First-principles data

When a neutral vacancy on the O sublattice (VO) in Bi5Ru2O12 in No. 12 is calculated with r2SCAN meta-GGA, the vacancy-induced Δμ_tot is 0.01 μB.

When a (11-4) slab of Mg3AuGa3 in No. 12 (slab: large) is calculated with RPBE, the Cl adsorption energy (RPBE) is -1.31 eV.

We ran r²SCAN+rVV10 on a (111) slab of YbB12 in No. 225 and found that its surface energy σ is 3.42 J m-2.

When SrThN2 in No. 166 is calculated with HSE06 hybrid DFT, the calculated minimum direct energy gap is 1.90 eV.

When GaGeO3 in No. 162 is calculated with HSE06 hybrid DFT, the calculated E_gap is 3.87 eV.

When K2Cd(SeO4)2·2H2O in No. 2 is calculated with r2SCAN meta-GGA, the bulk modulus is 34 GPa.

When PtAlGe in No. 216 is calculated with r2SCAN meta-GGA, the calculated E_gap is 0.00 eV.

We ran r²SCAN+rVV10 on a (100) slab of Ba3CdO in No. 140 and found that its surface energy σ is 0.54 J m-2.

We ran r2SCAN meta-GGA on Ba8GaRh7F40 in No. 2 and found that its magnetization M is 0.00 μB per atom.

When CaAg10Al2 in No. 12 is calculated with r2SCAN meta-GGA, the cell volume per atom is 18.3 A^3/atom.

When BiSbTe3 in No. 160 is calculated with HSE06 with spin-orbit coupling, the calculated E_gap is 0.06 eV.

When CaIrGe3 in I4mm is calculated with r2SCAN meta-GGA, the bulk modulus is 99 GPa.